Simulation summary

OsReO₆, 2D slab, +1.6% biaxial strain in its plane
functional: r2SCAN+rVV10
magnetic moment: 0.15 μ_B/atom